According to r2SCAN+rVV10 + harmonic transition-state theory on rescaled rev-vdW-DF2 geometries and vibrations, inward diffusion of H at the ferromagnetic Co(0001) surface (2.1 H/nm², most stable subsurface site at depth ≤ 2.15 Å → most stable site at depth 2.15–4.3 Å, no tunneling correction) has a log₁₀[k(200 °C)/s⁻¹] of 6.8, a log₁₀[k(300 °C)/s⁻¹] of 7.9 and a log₁₀[k(400 °C)/s⁻¹] of 8.7. At the ωB97X-D3(BJ) level, gaseous Nb(SH)2 (name: bis(sulfanyl)niobium) shows a distance between the central Nb atom and a coordinating S atom of 2.352 Å and a S–Nb–S interatomic angle of 137 degrees.